Calculated properties

- molybdenite (MoS2) (space group No. 194), pair made of Se substituting for S and Ti substituting for Mo (SeS–TiMo), 2H polytype, at the measured lattice, charge -2, atom: Mo with 5 S at 2.39 to 2.40 Å and 1 Se at 2.52 Å, 2.5 Å from the defect: PBEsol ΔSCF on r2SCAN geometries (remark: such values missed their lab check, which had only other elements) Mo 3d BE shift vs. pristine crystal -1.01 eV
- c-In2O3, pair made of Al substituting for In and Mo substituting for In (AlIn–MoIn), charge +3, on the In site with 6 O at 2.18 Å and the In site with 6 O at 2.13 to 2.23 Å, atom: Mo with 6 O at 1.82 to 2.18 Å, part of the defect: HSE06 ΔSCF on r2SCAN geometries (remark: such values missed their lab check, which had only other elements) Mo 3d core-level shift with respect to Mo_In in the +3 charge state -0.10 eV
- monoclinic HfO2(010) between Mo(110) electrodes with 5.6 more O per nm², Mo atom (bonded to 2 O at 2.06 to 2.09 Å and 9 Mo at 2.64 to 3.48 Å; bonded to the added O; in the electrode's outer plane) at interstitial O (1.5 Å outside the electrode's outer plane) in a stack: r2SCAN ΔSCF (remark: atoms' shifts narrowly missed their lab check; one small model of the interface) Mo 3d core-level shift (CLS) referenced to the same atom in the defect-free cell 0.30 eV